First-principles data

Formula & Functional & Shortest bond from adsorbate C to surface Ru [Å] & Longest C-C bond length within the adsorbate [Å] \\
\hline
CH3C(C)CHC(C)CH2 adsorbed on Ru(0001) & rev-vdW-DF2 & 1.97 & 1.51 \\